| crystal | space group | case | theory | remark | electron effective mass [m_0] |
|---|---|---|---|---|---|
| C6CoCs2N6Na | Fm-3m | - | DFT (r2SCAN) | doubtful | 6.49 |
| ordered Cs2Cd0.5Zn0.5Sn | C2/m | - | DFT (LDA) | doubtful: the gap is so narrow that the bands may be inverted | 0.34 |
| GaN5Sc2Y2 | R-3m | - | optB88-vdW | - | 0.29 |
| C5H3I2N | Fmm2 | - | rVV10 | - | 0.85 |
| Au3C6CoN6 | P-31m | - | revTPSS | - | 1.57 |
| C16H4Br4N4 | P-1 | +3.6% biaxial strain in the (100) plane | HSE06+D3 | - | 3.40 |
| C2H2N4O12 | P21/c | +1.2% biaxial strain in the (010) plane | r2SCAN+D3(BJ) | doubtful | 8.71 |
| ordered Ga0.5Al0.5As | P-4m2 | - | DFT (r2SCAN) | - | 0.11 |